Compound & Space group & Theory & Result \\
\hline
SrFeSbO5 & C2/c & DFT (r2SCAN) & density 5.23 g/cm³; energy above competing phases 16 meV/atom; cohesive energy 5.02 eV/atom \\
Bi2TeO6 & Cmce, orthorhombic & DFT (r2SCAN) & density 8.81 g/cm³; energy above competing phases 8 meV/atom; cohesive energy 3.91 eV/atom \\
TaMo2C2 & R-3m, rhombohedral & DFT (r2SCAN) & density 11.03 g/cm³; energy above competing phases 66 meV/atom; cohesive energy 7.18 eV/atom; states at Fermi level 0.44 per eV per atom \\
Sr2La2O5 & Cmce, orthorhombic & DFT (r2SCAN) & density 6.17 g/cm³; energy above competing phases 60 meV/atom; cohesive energy 6.16 eV/atom \\